Relaxed structures from a DFT study of the reaction O-H* + O-Fe(C5H5)* → (O)2Fe* + CpH (later ligand exchange; following O-H* + FeCp2 → O-Fe(C5H5)* + CpH; the grafted Fe is bonded to one O and one OH of the surface) on amorphous SiO2 with 4.1 OH per nm²

They can include metastable forms and reference structures, such as a clean host or a free molecule. Learned potentials proposed many of the starting structures, and made any amorphous part.

A slab (C5FeH16O60Si29), relaxed in r2SCAN+rVV10 with the first 34 atoms held:
111
Lattice="12.0481 0 0 -0.1842 12.0409 0 0 0 25" pbc="T T F"
H 6.495 8.504 6
H 1.397 2.37 6.221
H 5.891 4.253 6.189
H 11.44 11.547 6.236
O 0.269 11.59 6.618
O 0.771 2.226 6.933
O 8.161 3.645 7.092
H 10.634 4.226 7.212
Si 6.606 3.958 7.436
Si 6.571 8.685 7.449
Si 0.771 0.764 7.654
O 7.192 10.182 7.744
H 2.94 4.14 7.884
Si 9.444 3.98 8.027
O 5.941 2.668 8.148
O 7.549 7.546 8.092
O 5.076 8.57 8.086
O 2.237 0.405 8.21
O 6.488 5.182 8.481
O 9.145 0.083 8.704
O 11.695 0.874 8.784
O 9.067 5.368 8.81
O 3.884 10.753 8.875
O 9.703 2.679 8.951
Si 7.654 6.183 8.968
Si 7.948 10.878 9
Si 3.326 0.06 9.346
Si 10.2 1.178 9.301
Si 4.285 9.267 9.312
O 8.806 9.659 9.647
O 2.968 8.441 9.835
O 6.863 11.426 10.101
O 5.329 9.28 10.562
O 2.308 11.819 10.685
Si 3.017 4.294 9.331
O 3.018 5.891 9.461
O 4.47 1.165 9.66
Si 5.366 2.513 9.665
O 4.386 3.746 9.99
O 1.811 3.592 10.157
O 7.335 6.41 10.544
Si 2.847 7.02 10.572
O 6.541 2.622 10.787
O 10.368 1.098 10.9
Si 9.192 9.48 11.219
O 1.401 6.781 11.272
O 10.676 10.004 11.51
O 11.742 3.276 11.565
O 4.126 7.032 11.585
O 9.057 3.19 11.749
Si 1.309 3.311 11.674
O 9.006 7.964 11.722
Si 7.109 11.501 11.706
Si 10.459 2.365 11.914
Si 4.959 8.405 11.91
O 7.994 0.866 12.005
Si 7.627 2.435 11.979
Si 7.661 7.088 11.97
Si 2.011 0.282 12.141
O 8.163 10.356 12.103
O 1.964 1.916 12.223
O 0.334 11.788 12.369
O 6.403 7.994 12.481
O 1.708 4.574 12.646
Si 1.176 6.12 12.742
O 5.862 11.377 12.732
Si 11.429 10.579 12.819
O 3.982 9.265 12.859
O 7.939 6.089 13.21
O 2.76 11.621 13.269
O 10.701 1.834 13.412
O 11.715 6.133 13.351
O 0.228 9.32 13.375
O 7.136 2.768 13.475
O 1.965 7.176 13.706
O 10.382 11.233 13.891
H 4.654 5.658 14.045
Si 3.37 10.28 13.962
H 4.282 3.005 14.409
Si 1.168 8.448 14.374
Si 5.929 11.37 14.386
Si 10.283 0.696 14.48
O 8.714 0.921 14.788
Si 8.176 6.562 14.761
H 8.032 10.724 14.757
O 6.183 0.827 14.946
Si 7.395 1.913 14.873
Si 11.251 6.514 14.887
O 9.727 6.999 14.886
O 2.291 9.488 14.885
O 7.137 10.396 14.896
O 4.569 10.715 14.937
C 4.561 5.15 14.995
H 7.183 8.627 15.049
C 4.364 3.751 15.185
O 7.176 7.684 15.291
O 0.158 7.734 15.428
O 11.179 0.807 15.82
H 8.425 4.495 15.794
O 7.878 5.306 15.774
O 11.326 5.213 15.852
Fe 6.157 4.315 16.037
O 7.473 2.907 16.09
H 0.139 4.852 16.075
C 4.641 5.76 16.281
H 10.923 1.459 16.475
H 4.851 6.802 16.468
C 4.33 3.502 16.592
H 4.241 2.532 17.059
C 4.488 4.748 17.262
H 4.553 4.889 18.33

A slab (C5FeH16O60Si29), relaxed in r2SCAN+rVV10 with the first 34 atoms held:
111
Lattice="12.0481 0 0 -0.1842 12.0409 0 0 0 25" pbc="T T F"
H 6.495 8.504 6
H 1.397 2.37 6.221
H 5.891 4.253 6.189
H 11.44 11.547 6.236
O 0.269 11.59 6.618
O 0.771 2.226 6.933
O 8.161 3.645 7.092
H 10.634 4.226 7.212
Si 6.606 3.958 7.436
Si 6.571 8.685 7.449
Si 0.771 0.764 7.654
O 7.192 10.182 7.744
H 2.94 4.14 7.884
Si 9.444 3.98 8.027
O 5.941 2.668 8.148
O 7.549 7.546 8.092
O 5.076 8.57 8.086
O 2.237 0.405 8.21
O 6.488 5.182 8.481
O 9.145 0.083 8.704
O 11.695 0.874 8.784
O 9.067 5.368 8.81
O 3.884 10.753 8.875
O 9.703 2.679 8.951
Si 7.654 6.183 8.968
Si 7.948 10.878 9
Si 3.326 0.06 9.346
Si 10.2 1.178 9.301
Si 4.285 9.267 9.312
O 8.806 9.659 9.647
O 2.968 8.441 9.835
O 6.863 11.426 10.101
O 5.329 9.28 10.562
O 2.308 11.819 10.685
Si 3.02 4.295 9.331
O 3.035 5.892 9.465
O 4.468 1.161 9.655
Si 5.364 2.508 9.659
O 4.384 3.738 9.995
O 1.803 3.61 10.155
O 7.313 6.454 10.523
Si 2.855 7.023 10.571
O 6.553 2.597 10.754
O 10.366 1.105 10.9
Si 9.177 9.484 11.225
O 1.405 6.793 11.265
O 10.648 10.038 11.522
O 11.732 3.294 11.559
O 4.126 7.04 11.595
O 9.042 3.18 11.739
Si 1.298 3.326 11.671
O 9.006 7.968 11.743
Si 7.093 11.508 11.708
Si 10.453 2.375 11.917
Si 4.977 8.404 11.923
O 7.991 0.861 12.034
Si 7.612 2.431 11.971
Si 7.672 7.071 11.962
Si 2.001 0.296 12.134
O 8.126 10.339 12.108
O 1.962 1.932 12.212
O 0.317 11.824 12.371
O 6.404 7.934 12.529
O 1.703 4.593 12.642
Si 1.18 6.14 12.736
O 5.843 11.384 12.724
Si 11.382 10.644 12.829
O 4.012 9.268 12.882
O 7.997 5.931 13.049
O 2.755 11.63 13.255
O 10.732 1.836 13.402
O 7.034 2.802 13.42
O 11.723 6.152 13.355
O 0.191 9.388 13.392
H 4.368 5.327 13.702
O 1.937 7.223 13.701
O 10.309 11.296 13.879
Si 3.386 10.307 13.961
Si 1.146 8.508 14.358
H 7.964 10.417 14.393
Si 5.944 11.389 14.386
Si 10.224 0.764 14.496
H 4.145 2.749 14.483
O 9.328 4.207 14.496
Si 8.627 5.653 14.502
C 4.272 4.973 14.719
O 8.697 1.132 14.848
O 6.171 0.855 14.922
Si 7.308 2.028 14.867
Si 11.317 6.515 14.908
O 9.722 6.789 14.918
O 2.291 9.518 14.876
O 7.139 10.423 14.89
O 4.565 10.76 14.947
C 4.15 3.614 15.13
H 9.96 4.041 15.205
O 0.126 7.806 15.42
O 7.423 5.758 15.643
O 11.137 0.866 15.832
H 7.113 6.655 15.812
Fe 5.882 4.413 15.918
O 11.573 5.245 15.897
C 4.269 5.783 15.892
H 4.364 6.86 15.916
O 7.193 3.063 16.045
H 0.423 5.041 16.171
H 10.715 1.21 16.621
C 4.077 3.59 16.556
C 4.145 4.933 17.024
H 4.031 2.703 17.169
H 4.149 5.247 18.057

A slab (C5FeH16O60Si29, net moment 4 μB), relaxed in r2SCAN+rVV10 with the first 34 atoms held:
111
Lattice="12.0481 0 0 -0.1842 12.0409 0 0 0 25" pbc="T T F"
H 6.495 8.504 6
H 1.397 2.37 6.221
H 5.891 4.253 6.189
H 11.44 11.547 6.236
O 0.269 11.59 6.618
O 0.771 2.226 6.933
O 8.161 3.645 7.092
H 10.634 4.226 7.212
Si 6.606 3.958 7.436
Si 6.571 8.685 7.449
Si 0.771 0.764 7.654
O 7.192 10.182 7.744
H 2.94 4.14 7.884
Si 9.444 3.98 8.027
O 5.941 2.668 8.148
O 7.549 7.546 8.092
O 5.076 8.57 8.086
O 2.237 0.405 8.21
O 6.488 5.182 8.481
O 9.145 0.083 8.704
O 11.695 0.874 8.784
O 9.067 5.368 8.81
O 3.884 10.753 8.875
O 9.703 2.679 8.951
Si 7.654 6.183 8.968
Si 7.948 10.878 9
Si 3.326 0.06 9.346
Si 10.2 1.178 9.301
Si 4.285 9.267 9.312
O 8.806 9.659 9.647
O 2.968 8.441 9.835
O 6.863 11.426 10.101
O 5.329 9.28 10.562
O 2.308 11.819 10.685
Si 3.013 4.291 9.331
O 3.021 5.888 9.463
O 4.47 1.162 9.657
Si 5.365 2.51 9.665
O 4.379 3.739 9.994
O 1.799 3.598 10.155
O 7.304 6.466 10.514
Si 2.854 7.021 10.569
O 6.531 2.605 10.794
O 10.346 1.097 10.902
Si 9.183 9.473 11.219
O 1.409 6.791 11.272
O 10.659 10.026 11.496
O 11.727 3.272 11.567
O 4.134 7.031 11.584
Si 1.293 3.312 11.671
O 9.007 7.963 11.737
Si 7.09 11.492 11.708
O 9.03 3.164 11.762
Si 10.442 2.359 11.929
Si 4.983 8.397 11.918
Si 7.598 2.431 12.008
Si 7.676 7.057 11.965
Si 2.002 0.288 12.135
O 7.953 0.854 12.069
O 8.145 10.342 12.108
O 1.97 1.926 12.221
O 0.315 11.823 12.354
O 6.409 7.938 12.524
O 1.703 4.58 12.64
Si 1.165 6.123 12.733
O 5.835 11.318 12.712
Si 11.4 10.622 12.8
O 3.993 9.24 12.876
O 8.005 5.902 13.014
O 11.702 6.145 13.321
O 0.231 9.37 13.333
O 2.744 11.609 13.259
O 10.724 1.804 13.407
O 7.054 2.784 13.489
H 4.335 5.903 13.707
O 1.928 7.191 13.716
O 10.337 11.249 13.87
Si 3.374 10.28 13.958
Si 1.137 8.492 14.343
H 7.878 10.182 14.268
Si 5.947 11.311 14.37
Si 10.259 0.707 14.495
H 3.922 3.424 14.49
O 9.32 4.264 14.529
Si 8.547 5.708 14.538
C 4.312 5.557 14.729
O 6.194 0.778 14.906
O 8.739 1.082 14.881
Si 7.341 1.927 14.881
Si 11.264 6.536 14.857
O 9.692 6.851 14.855
O 2.283 9.49 14.88
O 7.152 10.367 14.872
O 4.556 10.721 14.943
C 4.103 4.274 15.133
H 9.952 4.131 15.243
O 0.089 7.82 15.392
O 7.368 5.843 15.594
O 11.197 0.768 15.817
O 11.62 5.264 15.829
H 5.292 7.16 15.844
C 4.465 6.449 15.923
H 3.551 7.056 16.033
Fe 6.26 4.461 16.085
O 7.154 2.865 16.153
H 10.905 1.335 16.532
C 4.221 4.208 16.587
H 0.032 5.472 16.644
C 4.554 5.469 17.073
H 4.063 3.314 17.176
H 4.587 5.759 18.112

A slab (FeH10O60Si29), relaxed in r2SCAN+rVV10 with the first 34 atoms held:
100
Lattice="12.0481 0 0 -0.1842 12.0409 0 0 0 25" pbc="T T F"
H 6.495 8.504 6
H 1.397 2.37 6.221
H 5.891 4.253 6.189
H 11.44 11.547 6.236
O 0.269 11.59 6.618
O 0.771 2.226 6.933
O 8.161 3.645 7.092
H 10.634 4.226 7.212
Si 6.606 3.958 7.436
Si 6.571 8.685 7.449
Si 0.771 0.764 7.654
O 7.192 10.182 7.744
H 2.94 4.14 7.884
Si 9.444 3.98 8.027
O 5.941 2.668 8.148
O 7.549 7.546 8.092
O 5.076 8.57 8.086
O 2.237 0.405 8.21
O 6.488 5.182 8.481
O 9.145 0.083 8.704
O 11.695 0.874 8.784
O 9.067 5.368 8.81
O 3.884 10.753 8.875
O 9.703 2.679 8.951
Si 7.654 6.183 8.968
Si 7.948 10.878 9
Si 3.326 0.06 9.346
Si 10.2 1.178 9.301
Si 4.285 9.267 9.312
O 8.806 9.659 9.647
O 2.968 8.441 9.835
O 6.863 11.426 10.101
O 5.329 9.28 10.562
O 2.308 11.819 10.685
Si 3.009 4.304 9.329
O 3.01 5.899 9.455
O 4.47 1.166 9.659
Si 5.349 2.521 9.655
O 4.382 3.756 9.986
O 1.81 3.596 10.156
O 7.331 6.374 10.556
Si 2.838 7.022 10.575
O 6.533 2.638 10.775
O 10.344 1.088 10.902
Si 9.193 9.468 11.223
O 1.399 6.781 11.278
O 11.746 3.271 11.548
O 10.682 9.969 11.528
O 4.124 7.032 11.578
O 9.066 3.198 11.694
Si 1.314 3.321 11.678
O 8.972 7.952 11.715
Si 7.104 11.489 11.704
Si 7.647 2.448 11.92
Si 10.468 2.366 11.9
Si 4.943 8.408 11.911
Si 7.632 7.078 11.979
Si 2.005 0.284 12.14
O 7.937 0.879 12.055
O 8.182 10.374 12.099
O 1.958 1.919 12.216
O 0.324 11.79 12.354
O 6.389 7.997 12.475
O 1.703 4.582 12.645
O 5.85 11.335 12.71
Si 1.186 6.134 12.763
O 3.97 9.279 12.848
Si 11.444 10.565 12.826
O 7.904 6.123 13.283
O 2.757 11.631 13.268
O 10.662 1.852 13.404
O 11.734 6.169 13.372
O 0.277 9.332 13.377
O 7.22 2.852 13.46
O 2.003 7.192 13.698
O 10.394 11.234 13.89
Si 3.375 10.293 13.962
Si 1.214 8.457 14.386
Si 5.93 11.37 14.359
Si 10.33 0.697 14.483
Fe 7.5 4.399 14.592
O 9.798 7.458 14.628
O 8.753 0.902 14.835
Si 8.311 6.837 14.786
H 8.051 10.861 14.839
O 6.196 0.851 14.854
Si 7.437 1.873 14.891
Si 11.199 6.669 14.856
O 2.321 9.505 14.904
O 7.171 10.475 14.907
O 4.583 10.728 14.927
H 7.228 8.83 15.13
O 7.215 7.867 15.287
O 0.22 7.759 15.448
O 8.344 5.508 15.693
O 11.276 0.813 15.778
O 11.064 5.412 15.849
O 7.389 3.057 15.912
H 10.15 5.189 16.099
H 11.283 1.622 16.294

A slab (FeH10O60Si29, net moment 4 μB), relaxed in r2SCAN+rVV10 with the first 34 atoms held:
100
Lattice="12.0481 0 0 -0.1842 12.0409 0 0 0 25" pbc="T T F"
H 6.495 8.504 6
H 1.397 2.37 6.221
H 5.891 4.253 6.189
H 11.44 11.547 6.236
O 0.269 11.59 6.618
O 0.771 2.226 6.933
O 8.161 3.645 7.092
H 10.634 4.226 7.212
Si 6.606 3.958 7.436
Si 6.571 8.685 7.449
Si 0.771 0.764 7.654
O 7.192 10.182 7.744
H 2.94 4.14 7.884
Si 9.444 3.98 8.027
O 5.941 2.668 8.148
O 7.549 7.546 8.092
O 5.076 8.57 8.086
O 2.237 0.405 8.21
O 6.488 5.182 8.481
O 9.145 0.083 8.704
O 11.695 0.874 8.784
O 9.067 5.368 8.81
O 3.884 10.753 8.875
O 9.703 2.679 8.951
Si 7.654 6.183 8.968
Si 7.948 10.878 9
Si 3.326 0.06 9.346
Si 10.2 1.178 9.301
Si 4.285 9.267 9.312
O 8.806 9.659 9.647
O 2.968 8.441 9.835
O 6.863 11.426 10.101
O 5.329 9.28 10.562
O 2.308 11.819 10.685
Si 2.999 4.3 9.33
O 2.991 5.895 9.453
O 4.471 1.167 9.661
Si 5.351 2.523 9.663
O 4.374 3.755 9.985
O 1.799 3.59 10.159
O 7.343 6.374 10.56
Si 2.838 7.02 10.574
O 6.515 2.648 10.811
O 10.326 1.08 10.904
Si 9.209 9.47 11.215
O 1.404 6.786 11.288
O 10.705 9.965 11.496
O 11.732 3.247 11.564
O 4.133 7.019 11.564
O 9.047 3.181 11.738
Si 1.301 3.311 11.68
O 8.991 7.957 11.698
Si 7.103 11.47 11.703
Si 10.45 2.345 11.915
Si 4.945 8.398 11.902
Si 7.62 2.441 11.971
Si 7.651 7.087 11.98
Si 2.013 0.282 12.142
O 7.904 0.867 12.071
O 8.208 10.381 12.097
O 1.959 1.915 12.221
O 0.334 11.783 12.35
O 6.396 8.003 12.458
O 1.681 4.574 12.648
O 5.843 11.272 12.694
Si 1.178 6.129 12.766
O 3.945 9.253 12.832
Si 11.476 10.533 12.799
O 7.932 6.164 13.299
O 0.321 9.296 13.316
O 2.765 11.623 13.267
O 10.651 1.808 13.413
O 11.721 6.191 13.361
O 7.22 2.808 13.53
O 2.01 7.158 13.72
Si 3.362 10.269 13.95
O 10.439 11.172 13.889
Si 5.908 11.319 14.34
Si 1.221 8.439 14.375
Si 10.342 0.627 14.47
O 9.79 7.527 14.614
O 6.153 0.803 14.823
O 8.747 0.769 14.786
Si 11.173 6.707 14.836
Si 8.293 6.92 14.79
Si 7.445 1.748 14.883
O 2.31 9.496 14.902
O 7.171 10.482 14.913
O 4.575 10.67 14.921
H 8.025 10.932 14.896
Fe 7.564 4.312 14.954
H 7.207 8.916 15.068
O 7.168 7.95 15.21
O 0.206 7.78 15.437
O 11.251 0.77 15.788
O 11.017 5.441 15.816
O 8.322 5.707 15.827
O 7.481 2.796 16.05
H 10.103 5.318 16.133
H 11.244 1.588 16.289

A slab (FeH10O60Si29), relaxed in r2SCAN+rVV10 with the first 34 atoms held:
100
Lattice="12.0481 0 0 -0.1842 12.0409 0 0 0 25" pbc="T T F"
H 6.495 8.504 6
H 1.397 2.37 6.221
H 5.891 4.253 6.189
H 11.44 11.547 6.236
O 0.269 11.59 6.618
O 0.771 2.226 6.933
O 8.161 3.645 7.092
H 10.634 4.226 7.212
Si 6.606 3.958 7.436
Si 6.571 8.685 7.449
Si 0.771 0.764 7.654
O 7.192 10.182 7.744
H 2.94 4.14 7.884
Si 9.444 3.98 8.027
O 5.941 2.668 8.148
O 7.549 7.546 8.092
O 5.076 8.57 8.086
O 2.237 0.405 8.21
O 6.488 5.182 8.481
O 9.145 0.083 8.704
O 11.695 0.874 8.784
O 9.067 5.368 8.81
O 3.884 10.753 8.875
O 9.703 2.679 8.951
Si 7.654 6.183 8.968
Si 7.948 10.878 9
Si 3.326 0.06 9.346
Si 10.2 1.178 9.301
Si 4.285 9.267 9.312
O 8.806 9.659 9.647
O 2.968 8.441 9.835
O 6.863 11.426 10.101
O 5.329 9.28 10.562
O 2.308 11.819 10.685
Si 3.002 4.291 9.322
O 2.993 5.887 9.465
O 4.465 1.168 9.659
Si 5.351 2.524 9.659
O 4.372 3.756 9.981
O 1.801 3.551 10.12
O 7.289 6.45 10.52
Si 2.854 7.022 10.57
O 6.507 2.664 10.788
O 10.402 1.142 10.891
O 1.423 6.787 11.302
Si 9.134 9.475 11.252
Si 1.313 3.303 11.647
O 11.744 3.364 11.556
O 4.124 7.046 11.589
O 9.033 3.206 11.672
O 10.583 10.012 11.671
Si 7.078 11.531 11.71
O 8.955 7.952 11.75
O 8.001 0.891 11.892
Si 7.619 2.45 11.942
Si 10.461 2.438 11.877
Si 4.957 8.415 11.926
Si 7.612 7.069 11.97
Si 1.981 0.26 12.13
O 8.088 10.349 12.126
O 1.901 1.889 12.211
O 0.326 11.71 12.327
O 6.38 7.968 12.53
O 1.84 4.54 12.595
Si 1.292 6.068 12.753
O 5.859 11.478 12.778
O 4.006 9.293 12.887
Si 11.445 10.557 12.922
O 7.835 5.92 13.08
O 10.781 1.796 13.316
O 2.705 11.605 13.278
O 11.86 5.984 13.394
O 0.208 9.254 13.442
O 7.123 2.73 13.462
O 2.036 7.147 13.733
Si 3.353 10.292 13.984
O 9.701 4.215 14.083
O 10.612 11.296 14.142
Si 8.82 5.529 14.287
Si 10.249 0.778 14.412
Si 1.193 8.386 14.402
Si 5.906 11.394 14.441
O 8.651 0.705 14.462
H 7.882 10.375 14.53
O 9.766 6.823 14.655
Si 7.48 1.821 14.795
Si 11.303 6.394 14.867
O 2.289 9.458 14.907
O 7.017 10.336 14.947
O 4.498 10.816 14.97
O 6.208 0.849 15.055
O 0.194 7.607 15.452
O 10.715 1.583 15.805
O 8.172 5.2 15.802
Fe 9.55 3.669 15.877
H 7.45 4.544 15.86
O 7.944 2.709 16.027
O 11.302 5.128 15.959
H 10.49 1.145 16.632
H 11.938 5.163 16.678

A slab (FeH10O60Si29, net moment 4 μB), relaxed in r2SCAN+rVV10 with the first 34 atoms held:
100
Lattice="12.0481 0 0 -0.1842 12.0409 0 0 0 25" pbc="T T F"
H 6.495 8.504 6
H 1.397 2.37 6.221
H 5.891 4.253 6.189
H 11.44 11.547 6.236
O 0.269 11.59 6.618
O 0.771 2.226 6.933
O 8.161 3.645 7.092
H 10.634 4.226 7.212
Si 6.606 3.958 7.436
Si 6.571 8.685 7.449
Si 0.771 0.764 7.654
O 7.192 10.182 7.744
H 2.94 4.14 7.884
Si 9.444 3.98 8.027
O 5.941 2.668 8.148
O 7.549 7.546 8.092
O 5.076 8.57 8.086
O 2.237 0.405 8.21
O 6.488 5.182 8.481
O 9.145 0.083 8.704
O 11.695 0.874 8.784
O 9.067 5.368 8.81
O 3.884 10.753 8.875
O 9.703 2.679 8.951
Si 7.654 6.183 8.968
Si 7.948 10.878 9
Si 3.326 0.06 9.346
Si 10.2 1.178 9.301
Si 4.285 9.267 9.312
O 8.806 9.659 9.647
O 2.968 8.441 9.835
O 6.863 11.426 10.101
O 5.329 9.28 10.562
O 2.308 11.819 10.685
Si 2.992 4.301 9.329
O 2.991 5.894 9.479
O 4.469 1.167 9.663
Si 5.352 2.527 9.664
O 4.359 3.749 9.981
O 1.782 3.591 10.147
O 7.31 6.466 10.516
Si 2.855 7.029 10.589
O 6.504 2.679 10.805
O 10.385 1.123 10.896
Si 9.173 9.481 11.226
O 1.426 6.803 11.324
O 10.654 10.013 11.525
O 11.731 3.314 11.599
O 4.136 7.047 11.594
Si 1.302 3.319 11.673
O 9 7.973 11.742
Si 7.102 11.522 11.709
O 9.035 3.202 11.755
O 7.997 0.896 11.889
Si 10.445 2.397 11.9
Si 4.986 8.405 11.928
Si 7.604 2.45 11.973
Si 7.669 7.066 11.968
Si 2.003 0.289 12.128
O 8.16 10.377 12.123
O 1.943 1.918 12.216
O 0.324 11.787 12.318
O 6.42 7.964 12.519
O 1.744 4.563 12.645
Si 1.216 6.102 12.777
Si 11.504 10.531 12.786
O 5.896 11.442 12.789
O 4.027 9.286 12.887
O 7.986 5.921 13.03
O 0.346 9.271 13.243
O 2.724 11.615 13.263
O 10.722 1.759 13.367
O 11.756 6.117 13.373
O 7.113 2.68 13.502
O 2.002 7.129 13.78
Si 3.364 10.296 13.969
O 10.574 11.148 14.003
Si 10.222 0.596 14.344
O 9.638 4.344 14.386
Si 1.193 8.434 14.353
H 7.799 10.139 14.393
O 8.631 0.617 14.469
Si 8.67 5.623 14.472
Si 5.924 11.34 14.451
Si 7.474 1.761 14.824
O 9.695 6.867 14.848
Si 11.265 6.51 14.893
O 2.284 9.492 14.889
O 7.022 10.266 14.944
O 4.499 10.803 14.97
O 6.215 0.786 15.093
O 0.094 7.822 15.383
O 7.536 5.52 15.622
Fe 9.788 3.127 15.738
O 10.814 1.221 15.796
H 7.332 4.62 15.91
O 11.626 5.314 15.971
O 7.986 2.636 16.056
H 10.747 0.67 16.583
H 0.244 5.568 16.616

A slab (FeH10O60Si29), relaxed in r2SCAN+rVV10 with the first 34 atoms held:
100
Lattice="12.0481 0 0 -0.1842 12.0409 0 0 0 25" pbc="T T F"
H 6.495 8.504 6
H 1.397 2.37 6.221
H 5.891 4.253 6.189
H 11.44 11.547 6.236
O 0.269 11.59 6.618
O 0.771 2.226 6.933
O 8.161 3.645 7.092
H 10.634 4.226 7.212
Si 6.606 3.958 7.436
Si 6.571 8.685 7.449
Si 0.771 0.764 7.654
O 7.192 10.182 7.744
H 2.94 4.14 7.884
Si 9.444 3.98 8.027
O 5.941 2.668 8.148
O 7.549 7.546 8.092
O 5.076 8.57 8.086
O 2.237 0.405 8.21
O 6.488 5.182 8.481
O 9.145 0.083 8.704
O 11.695 0.874 8.784
O 9.067 5.368 8.81
O 3.884 10.753 8.875
O 9.703 2.679 8.951
Si 7.654 6.183 8.968
Si 7.948 10.878 9
Si 3.326 0.06 9.346
Si 10.2 1.178 9.301
Si 4.285 9.267 9.312
O 8.806 9.659 9.647
O 2.968 8.441 9.835
O 6.863 11.426 10.101
O 5.329 9.28 10.562
O 2.308 11.819 10.685
Si 3.009 4.291 9.321
O 2.995 5.887 9.464
O 4.464 1.169 9.66
Si 5.353 2.522 9.659
O 4.378 3.757 9.982
O 1.809 3.548 10.118
O 7.296 6.446 10.523
Si 2.851 7.022 10.57
O 6.514 2.652 10.782
O 10.396 1.138 10.889
O 1.418 6.781 11.297
Si 9.126 9.48 11.258
O 11.746 3.366 11.541
Si 1.315 3.304 11.642
O 4.121 7.045 11.589
O 9.033 3.204 11.676
O 10.562 10.039 11.698
Si 7.068 11.529 11.711
O 8.959 7.954 11.751
O 7.998 0.885 11.916
Si 7.618 2.447 11.944
Si 10.463 2.439 11.865
Si 4.959 8.411 11.925
Si 7.619 7.064 11.975
Si 1.981 0.259 12.13
O 8.067 10.339 12.127
O 1.899 1.89 12.215
O 0.325 11.716 12.336
O 6.38 7.958 12.529
O 1.838 4.54 12.594
Si 1.285 6.069 12.752
O 5.842 11.479 12.771
O 4.004 9.288 12.885
Si 11.429 10.582 12.946
O 7.851 5.92 13.089
O 10.796 1.793 13.296
O 2.706 11.605 13.279
O 11.858 5.966 13.402
O 7.109 2.747 13.454
O 0.183 9.274 13.469
O 2.019 7.161 13.723
Si 3.352 10.288 13.981
O 9.694 4.205 14.12
O 10.617 11.344 14.174
Si 8.818 5.528 14.312
Si 10.242 0.825 14.43
Si 1.179 8.395 14.407
Si 5.897 11.403 14.435
O 8.653 0.766 14.51
H 7.908 10.452 14.597
O 9.774 6.817 14.671
Si 7.445 1.853 14.802
Si 11.31 6.383 14.876
O 2.284 9.462 14.905
O 7.019 10.364 14.947
O 6.182 0.864 15.033
O 4.497 10.809 14.968
O 0.191 7.607 15.458
O 10.647 1.673 15.829
O 8.16 5.216 15.823
H 11.585 1.867 15.933
Fe 9.512 3.632 15.901
H 7.45 4.544 15.885
O 7.859 2.755 16.038
O 11.358 5.115 15.969
H 11.781 5.329 16.807

A slab (FeH10O60Si29, net moment 4 μB), relaxed in r2SCAN+rVV10 with the first 34 atoms held:
100
Lattice="12.0481 0 0 -0.1842 12.0409 0 0 0 25" pbc="T T F"
H 6.495 8.504 6
H 1.397 2.37 6.221
H 5.891 4.253 6.189
H 11.44 11.547 6.236
O 0.269 11.59 6.618
O 0.771 2.226 6.933
O 8.161 3.645 7.092
H 10.634 4.226 7.212
Si 6.606 3.958 7.436
Si 6.571 8.685 7.449
Si 0.771 0.764 7.654
O 7.192 10.182 7.744
H 2.94 4.14 7.884
Si 9.444 3.98 8.027
O 5.941 2.668 8.148
O 7.549 7.546 8.092
O 5.076 8.57 8.086
O 2.237 0.405 8.21
O 6.488 5.182 8.481
O 9.145 0.083 8.704
O 11.695 0.874 8.784
O 9.067 5.368 8.81
O 3.884 10.753 8.875
O 9.703 2.679 8.951
Si 7.654 6.183 8.968
Si 7.948 10.878 9
Si 3.326 0.06 9.346
Si 10.2 1.178 9.301
Si 4.285 9.267 9.312
O 8.806 9.659 9.647
O 2.968 8.441 9.835
O 6.863 11.426 10.101
O 5.329 9.28 10.562
O 2.308 11.819 10.685
Si 2.995 4.3 9.329
O 2.988 5.894 9.479
O 4.468 1.167 9.663
Si 5.352 2.526 9.664
O 4.362 3.75 9.981
O 1.786 3.587 10.147
O 7.314 6.463 10.517
Si 2.851 7.029 10.589
O 6.507 2.671 10.802
O 10.378 1.119 10.894
Si 9.167 9.485 11.23
O 1.421 6.802 11.324
O 10.64 10.033 11.542
O 11.73 3.311 11.588
O 4.134 7.044 11.592
Si 1.301 3.319 11.67
O 9.002 7.975 11.741
Si 7.093 11.522 11.71
O 9.034 3.2 11.755
O 7.99 0.893 11.913
Si 10.444 2.395 11.895
Si 4.987 8.401 11.927
Si 7.601 2.45 11.976
Si 7.675 7.062 11.97
Si 2.005 0.289 12.128
O 8.147 10.374 12.125
O 1.942 1.919 12.22
O 0.326 11.792 12.328
O 6.42 7.954 12.518
O 1.74 4.563 12.644
Si 1.211 6.103 12.778
Si 11.49 10.548 12.803
O 5.881 11.437 12.781
O 4.025 9.281 12.884
O 8.005 5.917 13.028
O 0.323 9.281 13.262
O 2.726 11.616 13.264
O 10.724 1.756 13.355
O 11.755 6.107 13.385
O 7.1 2.702 13.498
O 1.994 7.138 13.775
Si 3.365 10.292 13.966
O 10.575 11.182 14.027
Si 10.216 0.629 14.371
O 9.623 4.331 14.433
Si 1.184 8.44 14.356
H 7.837 10.206 14.443
Si 5.917 11.347 14.444
O 8.632 0.677 14.52
Si 8.667 5.624 14.484
Si 7.439 1.794 14.833
Si 11.268 6.506 14.905
O 9.698 6.861 14.858
O 2.278 9.497 14.886
O 7.024 10.29 14.946
O 4.5 10.794 14.969
O 6.187 0.801 15.067
O 0.095 7.82 15.391
O 7.517 5.548 15.619
Fe 9.709 3.132 15.808
O 10.749 1.241 15.851
H 7.285 4.653 15.903
O 11.641 5.318 15.988
H 11.675 1.14 16.093
O 7.891 2.685 16.076
H 0.224 5.603 16.654
